Computed values

At the ωB97M-V//ωB97X-D3(BJ) level, gaseous CF3C(O)OC(O)CF2 (remark: not checked against measurements) shows an adiabatic electron affinity of 2.60 eV.